{"formula": "Heusler NbRu₂Al", "case": "Li-for-Nb substitution (Li_Nb), doped with 25% lithium", "xc": "vdW-DF-cx", "DOS near E_F (about ±0.4 eV) [states/eV per atom]": 0.636}
{"formula": "SrCa₃Rh(001) slab", "sg": "P1̄, #2", "case": "d_slab = 14.1 Å", "xc": "SCAN+rVV10", "DOS near E_F (about ±0.2 eV) [states/eV per atom]": 0.629}
{"formula": "Y₂PtZn₃", "sg": "Pmm2, #25", "xc": "OFR2", "DOS near E_F (about ±0.4 eV) [states/eV per atom]": 0.623}
{"formula": "KAsS3", "sg": "P21", "case": "neutral As vacancy, 30-atom cell, from the pure elements", "xc": "BLYP+D3(BJ)", "remark": "doubtful: it includes the strain energy of another functional's geometry", "E_f [eV]": 1.94}
{"formula": "PbSnS2", "sg": "P-1", "case": "neutral Sn vacancy, 32-atom cell, from the pure elements", "xc": "r²SCAN+rVV10", "remark": "doubtful: the cells may differ in a second way, such as a distortion that only some of them made, so their differences needn't come from the stated change", "E_f [eV]": 0.58}
{"formula": "InGa3BP5", "sg": "R3m", "case": "(11-20) surface, 3.8 Å film", "xc": "DFT-PBEsol", "ionization potential [eV]": 5.45}
{"formula": "Ba₂TiMoO₆", "sg": "I4/mmm, #139", "case": "Cl-for-O substitution (Cl_O), substitution level 1/18", "xc": "DFT (r2SCAN)", "lattice parameter along the a axis [Å]": 5.796, "lattice constant c [Å]": 8.047, "avg. dopant–NN distance (2 neighbors) [Å]": 2.312, "volumetric strain based on volume per atom [%]": 4.160}
{"formula": "PdSnSe4", "sg": "P2/m", "case": "sheet, 2 layers", "xc": "HSE06+D3(BJ)", "ionization potential [eV]": 5.95}
{"formula": "In₅NP₄(112̄0) slab", "sg": "R3m, #160", "case": "d_slab = 6.1 Å", "xc": "DFT (LDA)", "remark": "doubtful: it includes the strain energy of another functional's geometry", "surface energy γ [J/m²]": 0.77}
{"formula": "Ta2VPd9", "sg": "P4/mmm", "case": "neutral N interstitial, 24-atom cell, from the pure elements", "xc": "DFT-PBEsol", "remark": "not the ground state", "E_f [eV]": 0.03}
{"formula": "MnFeSi2", "sg": "P4/mmm", "case": "neutral Fe vacancy, 32-atom cell", "xc": "DFT (r2SCAN)", "remark": "doubtful", "spin polarization near the Fermi level [%]": -40.18, "maximum atom-resolved spin moment [μB]": 1.039}
{"formula": "Nb₄Mo₅", "sg": "I4/mmm, #139", "case": "Zr-for-Nb substitution (Zr_Nb), substitution level 1/12", "xc": "hybrid DFT (HSE06)", "DOS near E_F (about ±0.4 eV) [states/eV per atom]": 0.515}